Simulation summary

amorphous In-Ga-O with In:Ga = 1:5, O atom (neighbours Ga at 1.93 Å (which has 6 O), In at 2.04 Å (6 O), In at 2.13 Å (5 O)), defect-free, quenched sample 7, 1 eV broadening, energy scale calibrated to ZnO's measured peak by LAK with a full core hole on r²SCAN geometries (remark: not checked against measurements; a learned potential made the glass) => absolute height of the 1st of 4 peaks in the oxygen K-edge absorption spectrum 0.57 Mb, O K-edge XAS peak cross-section (peak 2 of 4) 0.78 Mb, O K-edge XAS peak height (absolute cross section, 3rd of 4 peaks) 0.97 Mb, σ_abs at the 4th of 4 O K-edge maxima 0.34 Mb
amorphous In-Ga-O with In:Ga = 1:2, O atom (neighbours Ga at 1.88 Å (which has 4 O), Ga at 1.90 Å (4 O), Ga at 1.91 Å (4 O); 2.08 Å from the defect) at an O vacancy (charge +2; the missing O was bonded to 3 Ga; nearest metals Ga at 2.0 Å, Ga at 2.1 Å, Ga at 2.2 Å, In at 3.2 Å and Ga at 3.7 Å), 1 eV broadening, energy scale calibrated to ZnO's measured peak by r²SCAN with a full core hole (remark: not checked against measurements; a learned potential made the glass; includes a lasting rearrangement of the glass) => absolute height of the 1st of 3 peaks in the oxygen K-edge absorption spectrum 1.24 Mb, O K-edge XAS peak cross-section (peak 2 of 3) 1.09 Mb, O K-edge XAS peak height (absolute cross section, 3rd of 3 peaks) 0.44 Mb
amorphous In-Ga-O with In:Ga = 1:1, O atom (of a hydroxyl; neighbours In at 2.11 Å (which has 5 O), In at 2.12 Å (6 O); H at 0.973 Å; 0.97 Å from the defect) at interstitial H (charge +1; as a hydroxyl; nearest metals In at 2.7 Å, In at 2.7 Å, In at 2.8 Å, Ga at 3.0 Å and Ga at 3.4 Å), 1 eV broadening, energy scale calibrated to ZnO's measured peak by LAK with a full core hole on r²SCAN geometries (remark: not checked against measurements; a learned potential made the glass) => absolute height of the 1st of 3 peaks in the oxygen K-edge absorption spectrum 0.77 Mb, O K-edge XAS peak cross-section (peak 2 of 3) 1.05 Mb, O K-edge XAS peak height (absolute cross section, 3rd of 3 peaks) 1.02 Mb
amorphous InGaZnO4 of low density (4.75 g/cm³), O atom (neighbours Ga at 1.86 Å (which has 4 O), Zn at 1.92 Å (3 O), In at 2.21 Å (5 O)), defect-free, quenched sample 8, 1 eV broadening, energy scale calibrated to ZnO's measured peak by LAK with a full core hole on r²SCAN geometries (remark: not checked against measurements; a learned potential made the glass) => absolute height of the 1st of 4 peaks in the oxygen K-edge absorption spectrum 1.26 Mb, O K-edge XAS peak cross-section (peak 2 of 4) 0.64 Mb, O K-edge XAS peak height (absolute cross section, 3rd of 4 peaks) 0.45 Mb, σ_abs at the 4th of 4 O K-edge maxima 0.43 Mb
amorphous In-Zn oxide (In:Zn = 1:3), O atom (neighbours Zn at 1.92 Å (which has 4 O), Zn at 1.94 Å (4 O), Zn at 1.96 Å (4 O), Zn at 2.25 Å (5 O)), defect-free, quenched sample 5, rearranged to a lower form, 1 eV broadening, energy scale calibrated to ZnO's measured peak by r²SCAN with a full core hole (remark: not checked against measurements; a learned potential made the glass) => absolute height of the 1st of 2 peaks in the oxygen K-edge absorption spectrum 1.05 Mb, O K-edge XAS peak cross-section (peak 2 of 2) 0.57 Mb
amorphous Ga-Zn-O with Ga:Zn = 5:1, O atom (neighbours Ga at 1.82 Å (which has 4 O), Ga at 1.91 Å (4 O), Ga at 2.06 Å (6 O); 2.67 Å from the defect) at an O vacancy (charge 0; the missing O was bonded to 3 Ga; nearest metals Ga at 1.6 Å, Ga at 1.6 Å, Ga at 2.3 Å, Ga at 3.3 Å and Ga at 3.7 Å), 1 eV broadening, energy scale calibrated to ZnO's measured peak by LAK with a full core hole on r²SCAN geometries (remark: not checked against measurements; a learned potential made the glass) => absolute height of the 1st of 2 peaks in the oxygen K-edge absorption spectrum 1.41 Mb, O K-edge XAS peak cross-section (peak 2 of 2) 0.56 Mb
amorphous In-Ga-O with In:Ga = 3:1, O atom (neighbours In at 2.13 Å (which has 6 O), In at 2.21 Å (6 O), In at 2.31 Å (6 O), In at 2.64 Å (7 O)), defect-free, quenched sample 8, 1 eV broadening, energy scale calibrated to ZnO's measured peak by LAK with a full core hole on r²SCAN geometries (remark: not checked against measurements; a learned potential made the glass) => absolute height of the 1st of 2 peaks in the oxygen K-edge absorption spectrum 1.12 Mb, O K-edge XAS peak cross-section (peak 2 of 2) 0.79 Mb
a-InGaZnO (In:Ga:Zn = 2:1:1), O atom (neighbours Zn at 1.91 Å (which has 4 O), In at 2.09 Å (5 O), In at 2.16 Å (6 O), Ga at 2.31 Å (4 O); 2.34 Å from the defect) at an O vacancy (charge 0; the missing O was bonded to 1 In, 1 Ga and 2 Zn; nearest metals In at 1.5 Å, Ga at 1.8 Å, Zn at 1.8 Å, Zn at 2.8 Å and Ga at 3.7 Å), 1 eV broadening, energy scale calibrated to ZnO's measured peak by r²SCAN with a full core hole (remark: not checked against measurements; a learned potential made the glass) => absolute height of the 1st of 3 peaks in the oxygen K-edge absorption spectrum 0.99 Mb, O K-edge XAS peak cross-section (peak 2 of 3) 0.98 Mb, O K-edge XAS peak height (absolute cross section, 3rd of 3 peaks) 0.62 Mb
a-InGaZnO (In:Ga:Zn = 4:2:3), O atom (neighbours Ga at 1.85 Å (which has 4 O), Ga at 1.86 Å (4 O), In at 2.19 Å (6 O)), defect-free, quenched sample 5, 1 eV broadening, energy scale calibrated to ZnO's measured peak by r²SCAN with half a core hole (remark: not checked against measurements; a learned potential made the glass) => absolute height of the 1st of 2 peaks in the oxygen K-edge absorption spectrum 1.13 Mb, O K-edge XAS peak cross-section (peak 2 of 2) 1.19 Mb
amorphous In-Ga-Zn oxide (In:Ga:Zn = 3:1:1), O atom (neighbours Ga at 1.86 Å (which has 4 O), In at 2.06 Å (4 O), In at 2.18 Å (6 O)), defect-free, quenched sample 5, 1 eV broadening, energy scale calibrated to ZnO's measured peak by r²SCAN with a full core hole (remark: not checked against measurements; a learned potential made the glass) => absolute height of the 1st of 2 peaks in the oxygen K-edge absorption spectrum 0.98 Mb, O K-edge XAS peak cross-section (peak 2 of 2) 0.91 Mb
a-InGaZnO (In:Ga:Zn = 2:1:3), O atom (neighbours Zn at 1.95 Å (which has 4 O), Zn at 1.96 Å (4 O), Ga at 1.98 Å (5 O), Zn at 2.09 Å (5 O)), defect-free, quenched sample 7, 1 eV broadening, energy scale calibrated to ZnO's measured peak by r²SCAN with half a core hole (remark: not checked against measurements; a learned potential made the glass) => absolute height of the 1st of 6 peaks in the oxygen K-edge absorption spectrum 0.85 Mb, O K-edge XAS peak cross-section (peak 2 of 6) 0.88 Mb, O K-edge XAS peak height (absolute cross section, 3rd of 6 peaks) 0.86 Mb, σ_abs at the 4th of 6 O K-edge maxima 0.80 Mb, σ_abs at the 5th of 6 O K-edge maxima 0.80 Mb, σ_abs at the 6th of 6 O K-edge maxima 0.80 Mb
amorphous Ga-Zn oxide (Ga:Zn = 1:5), O atom (of a hydroxyl; neighbours Zn at 2.01 Å (which has 4 O), Zn at 2.06 Å (4 O), Zn at 2.10 Å (4 O); H at 0.968 Å; 0.97 Å from the defect) at interstitial H (charge +1; as a hydroxyl; nearest metals Zn at 2.6 Å, Zn at 2.6 Å, Zn at 2.7 Å, Zn at 3.1 Å and Ga at 3.4 Å), 1 eV broadening, energy scale calibrated to ZnO's measured peak by r²SCAN with a full core hole (remark: not checked against measurements; a learned potential made the glass; includes a lasting rearrangement of the glass) => absolute height of the 1st of 3 peaks in the oxygen K-edge absorption spectrum 1.49 Mb, O K-edge XAS peak cross-section (peak 2 of 3) 0.79 Mb, O K-edge XAS peak height (absolute cross section, 3rd of 3 peaks) 0.57 Mb
a-InGaZnO (In:Ga:Zn = 2:1:2), O atom (neighbours Ga at 1.89 Å (which has 5 O), Ga at 1.92 Å (5 O), In at 2.17 Å (5 O)), defect-free, quenched sample 6, 1 eV broadening, energy scale calibrated to ZnO's measured peak by r²SCAN with half a core hole (remark: not checked against measurements; a learned potential made the glass) => absolute height of the 1st of 4 peaks in the oxygen K-edge absorption spectrum 1.03 Mb, O K-edge XAS peak cross-section (peak 2 of 4) 0.89 Mb, O K-edge XAS peak height (absolute cross section, 3rd of 4 peaks) 0.87 Mb, σ_abs at the 4th of 4 O K-edge maxima 0.51 Mb
amorphous In-Ga-Zn oxide (In:Ga:Zn = 3:2:1), O atom (neighbours Zn at 2.01 Å (which has 5 O), In at 2.11 Å (5 O), In at 2.17 Å (6 O), In at 2.26 Å (6 O)), defect-free, quenched sample 6, 1 eV broadening, energy scale calibrated to ZnO's measured peak by r²SCAN with half a core hole (remark: not checked against measurements; a learned potential made the glass) => absolute height of the 1st of 3 peaks in the oxygen K-edge absorption spectrum 0.72 Mb, O K-edge XAS peak cross-section (peak 2 of 3) 1.17 Mb, O K-edge XAS peak height (absolute cross section, 3rd of 3 peaks) 0.54 Mb
amorphous In-Zn-O with In:Zn = 1:2, O atom (neighbours Zn at 1.94 Å (which has 4 O), Zn at 1.98 Å (4 O), Zn at 2.00 Å (4 O), In at 2.16 Å (6 O)), defect-free, quenched sample 3, 1 eV broadening, energy scale calibrated to ZnO's measured peak by LAK with a full core hole on r²SCAN geometries (remark: not checked against measurements; a learned potential made the glass) => absolute height of the 1st of 3 peaks in the oxygen K-edge absorption spectrum 1.20 Mb, O K-edge XAS peak cross-section (peak 2 of 3) 0.82 Mb, O K-edge XAS peak height (absolute cross section, 3rd of 3 peaks) 0.44 Mb
a-InGaZnO (In:Ga:Zn = 2:3:1), O atom (neighbours Ga at 1.84 Å (which has 4 O), Ga at 1.89 Å (5 O), Zn at 1.94 Å (4 O)), defect-free, quenched sample 3, 1 eV broadening, energy scale calibrated to ZnO's measured peak by r²SCAN with a full core hole (remark: not checked against measurements; a learned potential made the glass) => absolute height of the 1st of 3 peaks in the oxygen K-edge absorption spectrum 1.59 Mb, O K-edge XAS peak cross-section (peak 2 of 3) 0.54 Mb, O K-edge XAS peak height (absolute cross section, 3rd of 3 peaks) 0.43 Mb